Computed values

HSE06+D3 gives Bi2TeS2 (R3m) (temperature: 300) a lattice thermal conductivity in its best direction at 300 K by the Boltzmann equation in HSE06 of 2.41 W/(m K), a mean lattice thermal conductivity with one isotope of each element at 300 K by the Boltzmann equation in HSE06 of 1.99 W/(m K), a share of the heat-carrying phonons' scattering that is by four-phonon collisions at 300 K by the Boltzmann equation in HSE06 of 7.1 %, a free path beyond which half of the heat is carried at 300 K by the Boltzmann equation in HSE06 of 31.4 nm, a lattice thermal conductivity along a at 300 K by the Boltzmann equation in HSE06 of 2.41 W/(m K) and a lattice thermal conductivity along b at 300 K by the Boltzmann equation in HSE06 of 2.41 W/(m K).

r²SCAN gives Sb3 Zn1 Zr2 (#115) a density of 7.51 g/cm³, an energy above competing phases of 5 meV/atom, a cohesive energy of 4.01 eV/atom and a states at Fermi level of 0.47 per eV per atom.

r²SCAN predicts that hexagonal Co2Ge (#194) has a root-mean-square Fermi velocity of 2.29 10⁵ m/s.

r2SCAN+rVV10 gives Ba4 Ga1 Zn3 (#25) a spin polarisation of the current, negative for the minority spin of 0.00 %, a root-mean-square Fermi velocity of 3.37 10⁵ m/s, a lowest plasma frequency of any direction of 1.23 eV, a resistivity times mean free path of 29.8 10⁻¹⁶ Ω m², a resistivity times mean free path, along the best axis of 15.7 10⁻¹⁶ Ω m² and a resistivity times mean free path, along the worst axis of 97.2 10⁻¹⁶ Ω m².

r2SCAN+rVV10 predicts that YSbSe3 (P21/m) has a density of 5.22 g/cm³, an energy above competing phases of 30 meV/atom and a cohesive energy of 4.25 eV/atom.

DD-r2SCANH with spin-orbit coupling gives Bi1 Rb1 S4 Si1 (#14) a calculated band gap of 2.70 eV.

Boltzmann equation in r2SCAN+rVV10 predicts that ScTe2 (Immm) (remark: without scattering by electrons; metallic, and in good metals electrons carry most of the heat; the lattice part leaves out scattering by electrons, so may be too high) has an electronic thermal conductivity by Wiedemann Franz at 300 K (r2SCAN) of 18.00 W/(m K), a ratio of the lattice thermal conductivity in r2SCAN with dispersion forces at 300 K in the best direction to that in the worst of 1.27, a lattice thermal conductivity in r2SCAN with dispersion forces at 300 K in the worst direction of 2.51 W/(m K) and a mean lattice thermal conductivity at 300 K by the Boltzmann equation in r2SCAN of 2.75 W/(m K).

r2SCAN+rVV10 gives the (110) surface plane of wurtzite-stannite Cu2ZnGeS4 (#31) a surface energy of 0.50 J/m2.

r2SCAN+rVV10 gives Ga3 Se1 (#166) a magnetic moment of 0.00 μB/atom.

HSE06 gives Sr7W4O19 (C2/m) a volume of 13.3 Å³/atom.

HSE06 gives Mg3Nb6O11 (P-3m1) a calculated least direct gap of 1.71 eV, a calculated band gap with spin-orbit coupling of 1.18 eV, a density of 5.72 g/cm³ and an energy above competing phases of -24 meV/atom.

r²SCAN gives PrNi4As2 (P42/mnm) (remark: 4f moments left out; the magnetic order is undecided) a magnetic moment of 0.05 μB/atom.

strained cells' stresses (r2SCAN+rVV10) predicts that Bi2 Sr1 Te4 (#166) has a longitudinal modulus, as AMSET was given it of 55 GPa.

r²SCAN predicts that the (31-1) surface plane of As1 P3 Sn2 Zn2 (#5) (remark: may be polar) has a surface energy of 0.90 J/m2.

r²SCAN gives Ca4 O6 Ru1 (#167) a density of 4.25 g/cm³, an energy above competing phases of 15 meV/atom and a cohesive energy of 5.56 eV/atom.

phonons alone in r2SCAN, at 300 K gives BaCuSi (P63/mmc) (spin-orbit: if heavy) a phonon-limited resistivity at 300 K in r2SCAN, with any correction for spin-orbit coupling of 28.49 μΩ cm and a mean free path of electrons at 300 K in r2SCAN, with any correction for spin-orbit coupling of 5.4 nm.